Crystal & Case & Theory & Remark & Cl 2p3/2 BE shift (reference: Cl attached to Al in AlCl$_3$ vapor) [eV] \\
\hline
amorphous InGaZnO$_4$ with 6.9 OH groups/nm² & Cl atom (in AlCl; bonded to Al; accepting an H bond from O) of the adsorbed product of the step O-H* + O-AlCl2* → (O)2AlCl* + HCl (earlier: AlCl3 monomer binds at O-H and loses Cl as HCl), coverage 0.86 per nm² & HSE06 ΔSCF on r²SCAN+rVV10 geometries & not checked against measurements; one small patch, and a learned potential made the glass; the surface is metastable, as it has a lower form; the product may have lower forms & -3.07 \\